DFT results

When BaAuGa (#198) is calculated with r2SCAN, the maximum phonon frequency is 201 cm^-1, the first moment of the normalized phonon density of states is 100 cm^-1, the Θ_D from the first moment of the phonon DOS is 191 K, the largest gap in the phonon spectrum is 66 cm^-1, the ZPE is 18.5 meV/atom and the constant-volume specific heat (Cv, 298 K) is 0.181 J g⁻¹ K⁻¹.
When valence-band holes in MgZn2O3 (#44) is calculated with HSE06 with spin–orbit coupling, the thermoelectric power at 900 K and a carrier density of 1e+18 cm⁻³ is 820 μV/K, the thermoelectric power at 900 K and a carrier density of 1e+19 cm⁻³ is 622 μV/K, the thermoelectric power at 900 K and a carrier density of 1e+20 cm⁻³ is 425 μV/K and the thermoelectric power at 900 K and a carrier density of 1e+21 cm⁻³ is 237 μV/K.